Computed values

Crystal  Case  Method  Remark  Result
gas-phase reaction ReBr5 → ReBr4 + Br  -  ωB97M(2)//PBE0-D3(BJ)  a ground state's spin is unsure  BDE at 298 K 206.9 kJ mol⁻¹
a-Si₃N₄ slab terminated by NH₂ (4.3 nm⁻²) and NH (4.3 nm⁻²)  reaction N-H* + Ru(C6H6)(chd) → N-Ru(C6H6)(chd·H)* (Ru(C6H6)(chd) = (benzene)(1,3-cyclohexadiene)ruthenium) at a full inhibitor layer of acetylacetone (enol) (bound by Hacac + NH2* → C5H7O2* + NH3; 3.4 per nm²), at a gas pressure of 10 Pa, in a 1.16 nm² simulation cell  transition-state theory on optB88-vdW//r2SCAN+rVV10  not checked against measurements; from a constrained structure, not a true saddle; its edge-sharing tetrahedra may be unusually reactive; one patch of a glass that a learned potential made; the slab has a lower form; with estimated vibrations  log10 of the first-order rate constant for reaction of the adsorbed species, in s⁻¹, at 250 °C -43.9
clean ruthenium (0001) surface  tetrakis(ethylmethylamido)hafnium adsorbed on a full inhibitor layer of butanethiol (bound by BuSH → C4H9S* + ½ H2; 5.7 per nm²), less one molecule per cell,, A = 1.57 nm² per cell  r2SCAN+rVV10  not checked against measurements  non-dissociative adsorption energy (negative if bound) -0.74 eV
gas-phase ion-pair formation e⁻ + Zr(NMe2)(OH)2 → Zr(OH)2⁺ + NMe2⁻ + e⁻  -  ωB97M-V//ωB97X-D3(BJ)  not checked against measurements  minimum energy thermochemically required for the reaction at 0 K 9.62 eV
reaction [Pt(NH₃)(H₂O)₃]²⁺ + NH₃ ⇌ [Pt(NH₃)₂(H₂O)₂]²⁺ + H₂O in aqueous solution  -  ωB97M-V/SMD//B3LYP-D4 with 12 explicit outer waters plus a DLPNO-CCSD(T) correction found without them  the same calculation in ωB97M-V/SMD missed its lab check; the method's mean absolute error on like measurements is 2.3 log units  lg K for complex formation at 25 °C 13.3
gaseous RuMeCl  name: chloro(methyl)ruthenium  ωB97M-V without VV10//ωB97X-D3(BJ)  a ground state's spin is unsure  total dipole moment 2.62 D
gaseous Ru(CO)2(PMe3)  name: dicarbonyl(trimethylphosphine)ruthenium  ωB97X-D3(BJ)  -  Ru Hirshfeld charge 0.03 e; lowest sum of C and O Hirshfeld charges within one carbonyl ligand -0.18 e; most positive Hirshfeld charge on a single CO ligand -0.11 e; Hirshfeld charge on the trimethylphosphine ligand 0.25 e
reaction Al(Me-amd)Cl* → AlCl* + Me-amd* on Al-terminated RuAl(100)  Me-amd: N,N'-dimethylacetamidinate  optB88-vdW//rev-vdW-DF2  the same calculation in rev-vdW-DF2 missed its lab check  transition-state energy relative to the adsorbed reactant 0.57 eV
clean NiSi(010) (Pnma setting, b the shortest axis)  surface Si atom (bonded to 4 Ni and Si, and to Cl of the adsorbate; 0.1 Å above the adsorbate-free surface's top heavy atom) beside reacted SiMe3Cl (split into C3H9Si (on Si) and Cl (on Si)), adsorbed at a surface density of 0.89 × 10¹⁴ per cm²  PBEsol ΔSCF on r2SCAN+rVV10 geometries  its lab check passed, but had no case like this; the thin slab distorts; the surface is metastable, as it has a lower form; other products may be lower  Si 2p3/2 core-level binding energy (CLBE, Fermi-level reference, aligned to one measured peak) 100.01 eV; Si 2p3/2 binding energy shift relative to the substrate peak 0.25 eV
amorphous In-Ga-Zn oxide (In:Ga:Zn = 4:2:3)  O atom (neighbours Zn at 2.06 Å (which has 4 O), In at 2.14 Å (6 O), In at 2.15 Å (6 O), In at 2.20 Å (5 O)), defect-free, quenched sample 1, 1 eV broadening, energy scale calibrated to ZnO's measured peak  LAK with a full core hole on r2SCAN geometries  such values missed their lab check; a learned potential made the glass  O K-edge absorption threshold (taken at a cross-section of 0.25 Mb) 531.63 eV; E_centroid (O K-edge XAS, 528–548 eV) 538.47 eV; E_peak (O K-edge XAS, peak 1 of 5) 533.3 eV; absorption peak position E_peak at the O K edge (peak 2 of 5) 536.0 eV; O K-edge absorption peak energy (3rd of 5 peaks) 538.3 eV; O K-edge NEXAFS peak position (4th of 5) 541.3 eV
amorphous In-Ga-Zn oxide (In:Ga:Zn = 5:1:6)  O atom (bonded to 2 In and 2 Zn; 2.75 Å from the defect) at interstitial H (charge -1; as H on metal; nearest metals In at 1.9 Å, In at 1.9 Å, In at 2.8 Å, Zn at 3.0 Å and Zn at 3.2 Å)  r2SCAN  such values missed their lab check; a learned potential made the glass; usually not the lowest form at this charge; the sign means little, as η is near 1  ¹⁷O QCC (C_Q) 0.84 MHz; quadrupole asymmetry parameter η 0.96
α-cristobalite SiO₂(101) surface with 4.9 Cl atoms per nm²  reaction Cl* + SiMe3(NMe2) → NMe2* + SiMe3Cl (SiMe3(NMe2) = (dimethylamino)trimethylsilane), A = 1.63 nm² per cell  ωB97M-V//r2SCAN+rVV10  r2SCAN+rVV10 missed its lab check on barriers  activation energy from the adsorbed state 1.59 eV; transition-state level, with the zero of energy at the separated reactants 1.13 eV
the gas-phase reaction Sc(iPrCp)3 → Sc(iPrCp)2 + iPrCp  -  PBE0-D3(BJ)  -  shortest Sc-C bond to the ligand that leaves, measured in the reactant before dissociation 2.492 Å; longest Sc–C distance to the leaving group in the reactant 2.675 Å; total Mayer-Wiberg bond order to the leaving ligand 0.96; net Bader charge on the leaving group in the reactant -0.61 e; electronic dissociation energy to unrelaxed fragments 402 kJ mol⁻¹
Si₀.₅Ge₀.₅(100)-(2×1) with its dimer atoms each bearing one H  etch step (*Si)2(*SiH)GeH + HCl(g) → (*Si)(*SiH)GeHCl + *SiH (HCl breaking the Ge-Si back bond), initial bond lengths at one Ge site: Ge–H 1.54 Å, Ge–Si 2.40, 2.41, 2.44 Å, cell area 1.22 nm²  ωB97M-V//r2SCAN+rVV10  not checked against measurements; one random arrangement of the alloy  reactant adsorption energy before reaction (negative means binding) -0.21 eV; energy of reaction at the most stable site found, referenced to the separated reactants 0.01 eV
clean cobalt (0001) surface  reaction Hf(NMe2)4 → C8H23HfN4* + H* (by C-H scission; Hf(NMe2)4 = tetrakis(dimethylamido)hafnium) at a full inhibitor layer of acetic acid (bound by AcOH → C2H3O2* + ½ H2; 6.8 per nm²), A = 1.47 nm² per cell  rev-vdW-DF2//r2SCAN+rVV10  not checked against measurements; a product has no bond to the surface, and might desorb; the inhibitors move aside, over an unknown barrier  E(adsorbed products) − E(separated reactants) 0.52 eV
single Ga atom on Se-deficient freestanding monolayer 1H-WSe₂, one Se atom removed from the top surface  -  HSE06+rVV10 on r2SCAN+rVV10 geometries  the same calculation in r2SCAN+rVV10 missed its lab check  E_ads at the most favorable site, referenced to the isolated atom, positive for binding 2.55 eV; transition-state energy for penetration relative to the free atom 1.68 eV; energy of the lowest-energy site referenced to the adatom on the pristine sheet -1.65 eV; transition-state energy for passing through the sheet, relative to an adatom on the pristine sheet 2.59 eV
bcc-W(110)/S/bcc-W(110) with an interfacial S areal density of 3.5 nm⁻²  written bottom/top, parallel close-packed rows  LAK + Landauer transport  the same calculation in r2SCAN missed its lab check on sharp joins of pure metals; an idealized interface  resistance-area product 0.649 fΩ m²; electron reflection coefficient R (mean) 31.1 %; area-normalised Landauer conductance, G/A 0.4797 ×10¹⁵ S/m²
gas-phase reaction SnCl3(OiPr) → SnCl3(OH) + propene  -  ωB97M-V//PBE0-D3(BJ)  not checked against measurements  enthalpy of reaction at 298 K 65.7 kJ mol⁻¹; ΔG (298 K, 1 bar) 9 kJ mol⁻¹; ΔG (500 K, 1 bar) -32 kJ mol⁻¹; ΔG (700 K, 1 bar) -73 kJ mol⁻¹
normal spinel MgAl₂O₄  N_O, under the most favourable growth conditions for the dopant, Δμ_N = -1.03 eV and Δμ_O = -4.13 eV relative to the elemental phases  r2SCAN with HSE06 band edges  an unsure finite-size correction; not checked against measurements  defect formation energy of the +5 charge state for EF at the valence band edge -0.58 eV; defect formation energy of the +4 charge state for EF at the valence band edge -1.11 eV; defect formation energy of the +3 charge state for EF at the valence band edge -0.48 eV
Y in place of Al at the 180° domain wall on (11-20) in wurtzite AlN  the armchair inversion boundary, charge 0, one defect per 107 Å² of wall  LDA on r2SCAN+rVV10 geometries  not checked against measurements  energy of attraction between the defect and the domain wall (negative if they repel) 0.040 eV; energy difference between the two domains (absolute value) 0.000 eV
initially clean anatase TiO₂(101) after adsorption of 7.8 HBr/nm²  reaction HBr(g) → HBr(surface, split or whole), surface area of 1.16 nm² per cell  r2SCAN+rVV10  not checked against measurements; a rebuilt layer, which a real surface needn't reach  mean energy change of the reaction on going from zero to this coverage -0.99 eV; average reaction energy from 5.2 per nm² to this coverage -0.29 eV
gaseous WCl5(OEt)  name: pentachloro(ethoxo)tungsten  ωB97M-V//ωB97X-D3(BJ)  -  anion relaxation energy (E_relaxed − E_neutral geometry) -0.24 eV
O in place of one Rh atom 0.2 Å below the Al/Rh-terminated RhAl(110) surface  O relaxes off the site  rev-vdW-DF2  this method missed its lab check on pure metals; metastable, as the impurity lies lower away from the site; reference state: run without spin, though it may be magnetic  energy change on moving the impurity to this site from an equivalent site 4.3 Å below the surface -1.16 eV
Pd adatom on the Si-terminated (011) surface of MnP-type PdSi  unreconstructed, termination with the lowest surface energy  r2SCAN  not checked against measurements; this ideal face wouldn't be stable in equilibrium  effective energy of formation at 300 °C with respect to the bulk stoichiometric crystal 1.23 eV
rutile TiO₂ with 1 Ti replaced by Ba and 2 by Ta in a supercell of 8 formula units  most stable configuration found, cell and ions fully relaxed, Cm symmetry  DD-PBE0 on r2SCAN+rVV10 geometries  not checked against measurements; the rutile cell is probably only metastable; the rutile cell is partly reconstructed  calculated band gap Eg 4.72 eV
dissociation of SiOC(CF₃)(CHC(CF₃)(O))* into hfac* and Si* on Ir(211)  hfac: hexafluoroacetylacetonate  rev-vdW-DF2  not checked against measurements  reaction energy with each species adsorbed separately 0.31 eV
gaseous N,N'-dimethyl-2,4-pentanediimine (enamine) (Hnacnac)  C atom (bonded to N and 2 C; C-N 1.30 Å, C-C 1.43 to 1.51 Å), free molecule  r2SCAN on r2SCAN+rVV10 geometries  -  Bader charge on C in the ground state 0.69 e; Bader atomic charge q(C) in the core-hole final state, hole charge counted -0.63 e
bare Ge(100), with buckled dimers (p(2×2))  O atom (bonded to 3 Ge of the surface) of reacted O2 (split into 2 × O (on Ge)), coverage 0.78 per nm²  r2SCAN on r2SCAN+rVV10 geometries  other products may be lower  Bader charge on O in the ground state -1.29 e; Bader atomic charge q(O) in the core-hole final state, hole charge counted -0.83 e; ΔN_Bader of the adsorbate (core-hole state minus ground state, overestimates charge transfer) 0.51
InGaZnO₄ in the amorphous phase  O atom (bonded to 2 In and 1 Ga; 2.29 Å from the defect) at interstitial H (charge +1; as a hydroxyl; nearest metals Zn at 2.2 Å, Zn at 2.4 Å, In at 2.5 Å, Ga at 2.7 Å and Ga at 2.8 Å)  HSE06 on r2SCAN geometries  such values missed their lab check; a learned potential made the glass  ¹⁷O QCC (C_Q) 6.22 MHz
gas-phase reaction Al(iPr-amd)Cl2 → Al(CH3CH(CH3)NC(CH3)NCHCH3)Cl2 + CH3  iPr-amd: N,N'-diisopropylacetamidinate  PBE0-D3(BJ)  not checked against measurements  enthalpy of reaction at 298 K 312.2 kJ mol⁻¹; ΔrS at 298 K, 1 bar 181 J/(mol K)
single Ag atom on free-standing monolayer 1H-MoS₂ with a V_MoS3 vacancy complex (one Mo and three neighbouring S, cut from the upper face)  -  RPBE on r2SCAN+rVV10 geometries  the same calculation in r2SCAN+rVV10 missed its lab check  E_ads at the most favorable site, referenced to the isolated atom, positive for binding 1.48 eV; transition-state energy for penetration relative to the free atom -1.04 eV; energy of the lowest-energy site referenced to the adatom on the pristine sheet -1.32 eV; transition-state energy for passing through the sheet, relative to an adatom on the pristine sheet -0.88 eV
cation–anion codoped Pca2₁ ZrO₂ (Y on 12.5% of cation sites, F on 6.25% of anion sites)  zero stress, single Zr₂₈Y₄O₆₀F₄ SQS, single domain, axis 1 ∥ long axis, axis 3 ∥ P (fluorite reference)  r2SCAN+rVV10  not checked against measurements  C44 80 GPa; C55 81 GPa; C66 112 GPa